## MgV2Rh9 in P4/mmm
r2SCAN meta-GGA results
V/N: 13.7 Å3/atom

## Ca7Al13 in P-3m1
r2SCAN meta-GGA results
wavelength of the dip in reflectivity: 620 nm
reflectance at the dip: 55 %

## Y4SiS3 in Pm-3m
r2SCAN meta-GGA results
Y 4d electron count per atom (filled states): 2.1
Si 3p electron count per atom (filled states): 3.2
Si 3p-band center vs. EF (occupied states): -2.11 eV
S 3p electron count per atom (filled states): 4.7
S 3p-band center vs. EF (occupied states): -5.21 eV

## Au5Zn3 in P4/mmm
r2SCAN meta-GGA results
interband part of Im ε(ω) at a photon energy of 0.5 eV: 73
interband part of Im ε(ω) at a photon energy of 0.75 eV: 52
interband part of Im ε(ω) at a photon energy of 1 eV: 35
interband part of Im ε(ω) at a photon energy of 1.25 eV: 19
interband part of Im ε(ω) at a photon energy of 1.5 eV: 11
interband part of Im ε(ω) at a photon energy of 2 eV: 6.3

## Cs2Sr2IrO6 in C2/m
r2SCAN meta-GGA results
E_hull: 64 meV/atom
atomization energy per atom: 4.51 eV/atom
calculated density: 5.54 g/cc
DFT+SOC formation energy: -1.875 eV/atom

## C12H12HgI2N2 in P-1
r²SCAN+rVV10 results
V/N: 12.3 Å3/atom

## LaRhCuAl2 in P4/nmm
r2SCAN meta-GGA results
V/N: 18.7 Å3/atom

## NiInNbS3 in Cmcm
r2SCAN meta-GGA results
formation energy from the elements: -0.81 eV/atom

## Sc3Ga2Al4 in C2/m
r2SCAN meta-GGA results
mean Sc Bader volume: 12.2 Å3
mean Ga Bader volume: 26.8 Å3
mean Al Bader volume: 17.8 Å3

## Hg2NpBr4 in P-1
r²SCAN+U results
formation energy from the elements: -1.23 eV/atom

## Sc3PtAg2 in Cmmm
r2SCAN meta-GGA results
Re εr at 633 nm wavelength: -4.2
absorptive part ε2 of the complex permittivity for 633 nm light: 7.2

## K3TiCl6 in P2_1/c
HSE06 hybrid DFT results
max. abs. magnetic moment per Ti atom (within atomic spheres): 0.83 μ_B